tetragonal TiCu4 in No. 87, +1.5% biaxial strain in the (001) plane
functional: PET-OMat-S (machine-learned potential)
strain-induced change in total energy: 1.596 meV/atom
mean biaxial stress (tension positive): 1.283 GPa

orthorhombic Tl2MgFCl3 in No. 71
functional: hybrid DFT (HSE06)
theoretical direct gap E_g,dir: 3.594 eV

MgCd5Se3Te3 in Pm
functional: SevenNet-0 (machine-learned potential)
heat of formation: -0.64 eV per atom

triclinic MoCo3SiGe3 in No. 1, at 7.5 GPa
functional: DFT-PBEsol
DOS within ~0.2 eV of E_F: 0.801 states/eV per atom